First-principles data

r²SCAN+rVV10 run on NbAs2 (space group C2/m), Cu substituting for As (8-fold site), 1 in 24 finished: substitution energy = 2.7 eV
r²SCAN+D3(BJ) run on BiSe₄Te (space group P-1), Pb dopant on a Bi site (Pb_Bi), 1 in 6 finished: substitution energy = 0.1 eV
GAM run on Ir₅Mo₂Pt (space group Amm2), W dopant on a Mo site (W_Mo) (site 2 of 2), 1 in 8 (remark: doubtful: it includes the strain energy of another functional's geometry) finished: substitution energy = 0.0 eV
DFT-r2SCAN run on YTiNbIr2 (space group I-4m2), Pt substituting for Ir, 1 in 10 finished: substitution energy = -0.1 eV